At the DFT-LDA level, Rh3Ir5 in Cmmm shows a density of states within about 0.4 eV of the Fermi level of 1.096 states/eV per atom.